Calculated properties

rhombohedral lanthanum aluminum oxide (R-3c, #167), Zn dopant on an Al site, most favourable atomic arrangement for each defect charge | HSEsol (remark: rough, as the host's stress is far from linear; the supercell may bias an open shell's anisotropy; not checked against measurements) | slope of the formation energy with tensile biaxial strain in the (001) plane (charge +1, Fermi level at the valence band top) -190 meV/% | slope of the formation energy with tensile strain under uniaxial stress along [100] (charge +1, Fermi level at the valence band top, minimum over orientations) -66 meV/% | slope of the formation energy with tensile strain under uniaxial stress along [100] (charge +1, Fermi level at the valence band top, maximum over orientations) 5 meV/%
Mo (Im-3m), ordered alloy with Rh on 1 of 16 Mo sites, neutral Mo15Rh cell of symmetry Pm-3m, in tension along [100], other stresses relaxed | DFT-r2SCAN | distance between the Mo-Mo neighbours that the load stretches most (at 0% tensile strain) 3.181 Å | distance between the Mo-Mo neighbours that the load stretches most (at 1% tensile strain) 3.215 Å | distance between the Mo-Mo neighbours that the load stretches most (at 2.5% tensile strain) 3.267 Å | distance between the Mo-Mo neighbours that the load stretches most (at 5% tensile strain) 3.354 Å | distance between the Mo-Mo neighbours that the load stretches most (at 7.5% tensile strain) 3.442 Å | distance between the Mo-Mo neighbours that the load stretches most (at 10% tensile strain) 3.535 Å
reaction NiCp(NO)* → Ni(NO)* + (Cp)* on Si-terminated NiSi2(111) precovered with 7.8 H per nm², cell cross-section 1.15 nm^2 | harmonic transition-state theory on RPBE//rev-vdW-DF2 (remark: the layer rearranges into a higher form than its reference, and a lower one may exist; the path may rise further; only an estimate, as no saddle converged; may be too fast, as any rise to the separated fragments isn't counted; the reactant is unbound in this method, so this means little) | log10 of the forward rate constant in s⁻¹ (200 °C) -1.9 | log10 of the forward rate constant in s⁻¹ (300 °C) 0.7 | log10 of the forward rate constant in s⁻¹ (400 °C) 2.6
RuSi (Pm-3m), Au migration by the vacancy mechanism, on Si's site, paired with a vacancy of Si | optB86b-vdW on r2SCAN geometries (remark: the same calculation in r2SCAN missed its lab check; may not be converged with the cell's size) | activation energy of diffusion at a fixed vacancy concentration 2.07 eV